Calculated properties

With r²SCAN, we obtain for iridium substituting for rhodium (next to 1 P) in Rh2Ni2AsP (P4mm, No. 99) (1 in 8) a substitution energy E_sub of 0.9 eV. Calculations on the (1 1 0) SrCa2Zn3 surface (P4/mmm, No. 123) (5.2 Å film) with r²SCAN yield a surface formation energy of 0.6 J/m2. With HSE06+D3, we obtain for a sheet of ScSb3Se4Te2 (Pm) (1 layer) (remark: doubtful) a valence band maximum below the vacuum level of 5.0 eV. Calculations on MgSc5Cu6 (Immm, No. 71) with r²SCAN yield a cell length a of 4.554 Å, a lattice parameter b of 6.460 Å, a c of 13.65 Å, a mass density of 5.214 g cm⁻³, an avg. NN distance r_NN of 2.762 Å and an average distance from Cu to its 14 nearest neighbors of 2.977 Å. Calculations on the (0 1 0) MnCoGe surface (Pnma, No. 62) (3.7 Å film) with PET-OMat-S (machine-learned potential) yield a surface formation energy of 1.7 J/m2. Calculations on Cs2O8IBr (I-4m2, No. 119) with WC (remark: doubtful: it includes the strain energy of another functional's geometry) yield an E_mix (ref. CsO4Br and CsO4I, both I41/amd) of 1.832 meV atom⁻¹. Calculations on neutral gallium on the copper site in La2Cu2Ga (C2/m, No. 12) (35-atom cell) with PBEsol (remark: doubtful: it relaxed to a cell whose proportions differ from the given one's by over 8%) yield an average DOS within approximately ±0.4 eV of the Fermi level of 0.874 states/eV per atom. Calculations on the (0001) Y2Pd6B surface (R-3m, No. 166) (13.9 Å film) with r²SCAN yield a work function of 4.3 eV. With r²SCAN, we obtain for LaZnAsN (P63mc, No. 186) a cell length a of 4.010 Å, a c of 11.79 Å, a mass density of 5.931 g cm⁻³, an avg. NN distance r_NN of 2.187 Å and a shortest interatomic distance of 1.925 Å. With PBEsol+SOC, we obtain for the (111) surface of RhNi3 (Pm-3m) (4.1 Å film) a surface formation energy of 2.2 J/m2. Calculations on the (0 0 1) Mn2Fe5 surface (P-1, No. 2) (12.3 Å film) with PBEsol yield a magnetization M of 2.0 μB per atom. With r²SCAN, we obtain for the (0 0 1) AlSn4 surface (Ccce, No. 68) (9.9 Å film) (remark: doubtful: it includes the strain energy of another functional's geometry) a surface formation energy of 0.4 J/m2. Calculations on a nanosheet of Sn4TeS7 (P3m1, No. 156) (1 layer) with GW (G0W0 from r2SCAN) yield a calculated VBM–CBM gap of 2.5 eV. With LDA, we obtain for a neutral In vacancy (site 1 of 2) in In2Ga2Al3P7 (R3m) (42-atom cell) (remark: doubtful: the moment doesn't fit the electron count, so bands are partly filled on this k-mesh) a total magnetic moment per cell of 1.133 μ_B and a maximum local spin moment of 0.629 μ_B. With r²SCAN, we obtain for Rb2WClI4Br (I4mm, No. 107) a mass density of 4.744 g cm⁻³, an avg. NN distance r_NN of 2.881 Å, a cell length a of 8.278 Å, a c of 9.989 Å, an average distance between each Br atom and its closest neighbour of 2.477 Å and an average distance between each I atom and its closest neighbour of 2.782 Å. With BEEF-vdW, we obtain for AuCu2InSn4 (P-3m1) (remark: doubtful: it includes the strain energy of another functional's geometry) a heat of formation of 0.0 eV atom⁻¹. With HSE06, we obtain for the (010) surface of ZrPdSn (Pnma) (4.5 Å film) a calculated VBM–CBM gap of 0.0 eV. Calculations on neutral hydrogen in an interstitial position in Pd3Al (P4/mbm, No. 127) (32-atom cell) with BEEF-vdW yield an average DOS within approximately ±0.4 eV of the Fermi level of 0.506 states/eV per atom. With PBEsol, we obtain for the (1 1 0) MgCdTe2 surface (Pmc21, No. 26) (7.9 Å film) a calculated VBM–CBM gap of 1.9 eV. With r2SCAN+D3(BJ), we obtain for CaOCl (C2/m, No. 12) (remark: doubtful) an electron effective mass m* of 1.29 m_e. With OFR2, we obtain for gallium substituting for silicon (next to 1 Si, 5 Ti and 3 Zr) in Zr2Ti3Si4 (P21/c, No. 14) (1 in 16) (remark: doubtful: it includes the strain energy of another functional's geometry) a substitution energy E_sub of 0.8 eV. Calculations on the (0 0 1) LiFeSn2O6 surface (C2/c, No. 15) (11.0 Å film) with HSE06 (remark: not the ground state) yield a magnetization M of 0.5 μB per atom. Calculations on a (11-20) film of Mg4PtPdGe2 (about 9 Å thick, with Cd for the outermost Mg) with HSE06 (remark: doubtful: this k-mesh is coarse for a metal) yield a work function of 4.3 eV. Calculations on the (10-11) V2WMo2 surface (R-3m, No. 166) (7.2 Å film) with HSE06 (remark: doubtful: it includes the strain energy of another functional's geometry) yield a surface formation energy of 3.5 J/m2. With OFR2, we obtain for the neutral barium vacancy (next to 13 Ba and 1 Mg) in Ba8Mg (I4/mmm, No. 139) (27-atom cell, Mg-rich) (remark: doubtful: it includes the strain energy of another functional's geometry) an E_form of 0.9 eV. With HSE06, we obtain for Sr2UCoO6 (Fm-3m, No. 225) a magnetization M of 0.3 μB per atom. Calculations on the (10-10) LaIrSn surface (P-62m, No. 189) (12.9 Å film) with r²SCAN yield a work function of 2.8 eV. Calculations on a neutral N interstitial in AlB2N3 (Pm) (48-atom cell) with TASK yield a calculated largest energy gap near the Fermi level of 2.037 eV and a calculated gap between the highest occupied and lowest unoccupied levels of 1.562 eV. Calculations on neutral silicon on the gallium site in CdGa2SiO6 (P-3m1, No. 164) (40-atom cell) with BLYP+D3 yield a calculated largest energy gap near the Fermi level of 0.555 eV and a calculated gap between the highest occupied and lowest unoccupied levels of 0.000 eV. With AM05, we obtain for anti-NiAs-type NbN an average DOS within approximately ±0.4 eV of the Fermi level of 0.222 states/eV per atom. Calculations on sulfur substituting for selenium in In3Se (R-3m, No. 166) (1 in 7) with PBEsol+D3(BJ) yield an average DOS within approximately ±0.4 eV of the Fermi level of 0.397 states/eV per atom. With PBEsol, we obtain for Cd3ZnS2Se2 (Amm2, No. 38) a heat of formation of -0.5 eV atom⁻¹.